Calculated properties

1. monoclinic In2AlGa5B2P10 (space group Cm): GGA-PBEsol density ρ 4.008 g/cm³, ⟨d_NN⟩ 2.258 angstrom, a-axis lattice constant 31.36 angstrom, lattice constant b 3.791 angstrom, c-axis length 6.545 angstrom, β angle of the conventional unit cell 94.08 deg